According to r²SCAN+D3(BJ)-ATM, the $\mathrm{V_{Se}}^{0}$ defect (site 2 of 2) in trigonal Hf5 S8 Se2 (space group P3m1) (45-atom supercell) has a total spin moment per cell of 1.907 Bohr magnetons and a highest spin moment of any atom of 0.267 Bohr magnetons. At the DFT-PBEsol level, the $\mathrm{Y_{Ba}}$ defect in monoclinic Ba1 O3 Ti1 (space group P2$_{1}$/m) (1 out of 6) shows a total spin moment per cell of 1 Bohr magnetons and a highest spin moment of any atom of 0.260 Bohr magnetons. According to DFT-PBEsol, the $\mathrm{V_{I}}^{0}$ defect in vacancy-ordered double perovskite Cs$_{2}$TeI$_{6}$ (36-atom supercell) has a total spin moment per cell of 1 Bohr magnetons and a highest spin moment of any atom of 0.341 Bohr magnetons. According to rMS-RPBEl, the $\mathrm{Sb_{Se}}$ defect in monoclinic Al1 Na1 Se2 (space group C2/c) (1 out of 16) has a total spin moment per cell of 0.999 Bohr magnetons and a highest spin moment of any atom of 0.283 Bohr magnetons. According to DFT-PBEsol, the $\mathrm{O_{Cl}}$ defect (3-fold site) in rhombohedral Cl8 Mn3 Na2 (space group R$\bar{3}$m) (1 out of 16) has a total spin moment per cell of 29 Bohr magnetons. At the DFT-r2SCAN level, Ti substituting for V in CaV2O4 (space group I41/amd) (1 in 8) shows a total spin moment per cell of 1.013 Bohr magnetons and a highest spin moment of any atom of 1.956 Bohr magnetons. According to AK13, the $\mathrm{Ge_{Sb}}$ defect in pyrochlore Ca$_{2}$Sb$_{2}$O$_{7}$ (1 out of 8) (remark: doubtful) has a total spin moment per cell of 0.004 Bohr magnetons and a highest spin moment of any atom of 0.005 Bohr magnetons. At the r²SCAN+rVV10 level, the $\mathrm{Ni_{Mg}}$ defect in normal spinel MgAl$_{2}$O$_{4}$ (1 out of 8) shows a total spin moment per cell of 2 Bohr magnetons and a highest spin moment of any atom of 1.617 Bohr magnetons. At the r²SCAN+D3(BJ) level, the $\mathrm{As_{Se}}$ defect (next to 3 Bi) in trigonal Ba2 Bi2 Se5 (space group P$\bar{3}$m1) (1 out of 20) shows a total spin moment per cell of 1 Bohr magnetons and a highest spin moment of any atom of 0.446 Bohr magnetons. At the DFT-r2SCAN level, the $\mathrm{C_{N}}$ defect (site 6 of 6) in triclinic Ba1 N3 W1 (space group P1) (with 8.33% carbon) shows a total spin moment per cell of 1 Bohr magnetons and a highest spin moment of any atom of 0.135 Bohr magnetons. At the DFT (LDA) level, Te substituting for I (site 1 of 2) in CoI3 (space group C2/m) (1 in 24) shows a total spin moment per cell of 1 Bohr magnetons and a highest spin moment of any atom of 0.179 Bohr magnetons. At the r²SCAN+rVV10 level, a neutral In vacancy (site 1 of 2) in ScInN2 (space group Pmmm) (24-atom cell) (remark: doubtful: the moment doesn't fit the electron count, so bands are partly filled on this k-mesh) shows a total spin moment per cell of 2.778 Bohr magnetons and a highest spin moment of any atom of 0.506 Bohr magnetons. According to r²SCAN+rVV10, monoclinic Ni2 O7 V2 (space group C2) has a total spin moment per cell of 12 Bohr magnetons and a highest spin moment of any atom of 1.665 Bohr magnetons. According to DFT-r2SCAN, Pb substituting for Al (site 1 of 5) in Al5PSb4 (space group R3m) (1 in 20) (remark: doubtful: the moment doesn't fit the electron count, so bands are partly filled on this k-mesh) has a total spin moment per cell of 0.556 Bohr magnetons and a highest spin moment of any atom of 0.081 Bohr magnetons. At the rVV10 level, the $\mathrm{V_{O}}^{0}$ defect (site 2 of 5) in triclinic F1 H4 Mn1 O5 P1 (space group P$\bar{1}$) (24-atom supercell) shows a total spin moment per cell of 10 Bohr magnetons and a highest spin moment of any atom of 4.298 Bohr magnetons. At the DFT (LDA) level, the $\mathrm{Li_{Si}}$ defect (site 1 of 2) in 4H-SiC (space group P6$_{3}$mc) (1 out of 16) (remark: doubtful: the moment doesn't fit the electron count, so bands are partly filled on this k-mesh) shows a total spin moment per cell of 1.437 Bohr magnetons and a highest spin moment of any atom of 0.164 Bohr magnetons.